Computed values

A C atom (bonded to 3 H and F) of intact adsorbed CH3F on amorphous HfO₂ surface with OH at an areal density of 6.7 nm⁻² (adsorbed at a surface density of 0.84 × 10¹⁴ per cm²) was studied in r2SCAN on r2SCAN+rVV10 geometries (remark: one small patch, and a learned potential made the glass), where its Bader charge of C (ground state) equals 0.48 e.